At the r2SCAN level, MnCoNiSi [F-43m] shows a bulk modulus of 193 GPa.

At the r²SCAN+rVV10 level, Ra7BaPd2Te2 [P-3m1] shows a bulk modulus of 14 GPa.

At the r2SCAN level, the Co-Zn compound CoZn [C222$_1$] shows a bulk modulus of 146 GPa.

According to r2SCAN, La$_2$AcTaNb$_2$O$_{12}$ [Cc] has a bulk modulus of 131 GPa.